Computed values

[rev-vdW-DF2] β-Si3N4(0001) (NH2: 6.0 nm⁻², NH: 6.0 nm⁻²), band of the antisymmetric Si-N stretch of NH2 bonded to two Si (one mode per cell) at the reacting site before the step N-MoF5* + NH3 → N-MoF4(NH2)* + HF (earlier: MoF6 binds at N-H and loses F as HF; one surface proton had also moved), supercell cross-section 1.5 nm²: d_avg of the bonds involved in the stretching mode = 1.832 Å
[PBEsol] InP(110), clean surface, band of the antisymmetric Hf-Cl stretch of Cl bonded to Hf and In (one mode per cell) at the reacting site after the step HfCl4 → HfCl3* + Cl*, supercell cross-section 1.5 nm² (remark: the product may have lower forms): d_avg of the bonds involved in the stretching mode = 2.330 Å
[PBEsol] OH-terminated α-Al2O3(0001) with 15.3 bridging OH nm⁻², band of the O-H stretch of weakly hydrogen-bonded OH bonded to two Al (the lower in wavenumber of 2 such; 2 modes per cell) at the reacting site after the step Ru(chd)(CO)3 → Ru(chd)(CO)2* + CO (chd = 1,3-cyclohexadiene), supercell cross-section 1.4 nm² (remark: the product may have lower forms): d_avg of the bonds involved in the stretching mode = 0.976 Å
[PBEsol] α-cristobalite SiO2(101) surface with 4.9 single silanol groups per nm², band of the O-H stretch of weakly hydrogen-bonded OH bonded to Hf and Si (one mode per cell) at the reacting site after the step O-HfCl3* + MeOH → O-HfCl2(OMe)* + HCl (earlier: HfCl4 binds at O-H and loses Cl as HCl), supercell cross-section 1.6 nm² (remark: the product may have lower forms): d_avg of the bonds involved in the stretching mode = 0.987 Å
[PBEsol] amorphous InGaZnO4 with 6.9 OH per nm², band of the antisymmetric C-H stretch of CH3 bonded to Si (6 modes per cell) at the reacting site after the step O-H* + SiMe3(NMe2) → O-SiMe3* + HNMe2, 1.2 nm² cell (remark: one small patch, and a learned potential made the glass; the product may have lower forms): d_avg of the bonds involved in the stretching mode = 1.105 Å
[rev-vdW-DF2] H-saturated Si0.5Ge0.5(100)-(2×1) with one H per dimerized surface atom, band of the Hf-N stretch of N bonded to two C and Hf (mixed with the rock of CH3 bonded to C; 2 modes per cell) at the reacting site after the step Si-H* + Hf(NEtMe)4 → Si-Hf(NEtMe)3* + HNEtMe, supercell cross-section 1.2 nm² (remark: one random arrangement of the alloy; the product may have lower forms): d_avg of the bonds involved in the stretching mode = 2.016 Å
[r²SCAN+rVV10] pristine Cu(100) slab, band of the symmetric Cu-N stretch of N bonded to two C and two Cu (mixed with the motion of the slab's own bonds; one mode per cell) at the reacting site after the step SiMe3(NMe2) → SiMe3* + NMe2*, supercell cross-section 1.0 nm² (remark: the product may have lower forms): d_avg of the bonds involved in the stretching mode = 1.992 Å, bond-projected interatomic force constant in Cartesian coordinates = 5.2 eV/Å², relative contribution of the named vibration to the band = 37 %
[rev-vdW-DF2] pristine Mo(110) slab, band of the W-F stretch of F bonded to W (one mode per cell) at the reacting site after the step WF6 → WF5* + F*, supercell cross-section 1.1 nm² (remark: the product may have lower forms): d_avg of the bonds involved in the stretching mode = 1.924 Å
[r²SCAN+rVV10] InAs(110), clean surface, band of the symmetric N-C stretch of CH3 bonded to N (one mode per cell) at the reacting site after the step SiMe3(NMe2) → SiMe3* + NMe2*, supercell cross-section 1.6 nm² (remark: the product may have lower forms): d_avg of the bonds involved in the stretching mode = 1.445 Å, bond-projected interatomic force constant in Cartesian coordinates = 20.9 eV/Å²
[PBEsol] pristine W(110) slab, band of the C-C stretch of CH bonded to two C and W (mixed with the bend of CH bonded to two C and W; the higher in wavenumber of 2 such; 2 modes per cell) at the reacting site after the step RuCp2 → Ru(C5H5)* + C5H5*, supercell cross-section 1.1 nm² (remark: the product may have lower forms): d_avg of the bonds involved in the stretching mode = 1.479 Å
[r²SCAN+rVV10] pristine Ru(0001) slab, band of the symmetric C-H stretch of CH3 bonded to Si (one mode per cell) at the reacting site after the step SiHMe3 → SiMe3* + H*, supercell cross-section 1.0 nm² (remark: the product may have lower forms): d_avg of the bonds involved in the stretching mode = 1.095 Å, bond-projected interatomic force constant in Cartesian coordinates = 29.9 eV/Å²
[r²SCAN+rVV10] 1 ML Ge/Si(001)-2×1, otherwise H-covered, band of the symmetric Ge-Si stretch of SiH2 bonded to two Ge (one mode per cell) at the reacting site before the step SiH2* → Si* + H2(g) (bridging the two atoms of one dimer (Ge and Ge)), supercell cross-section 2.4 nm²: d_avg of the bonds involved in the stretching mode = 2.337 Å, bond-projected interatomic force constant in Cartesian coordinates = 9.4 eV/Å²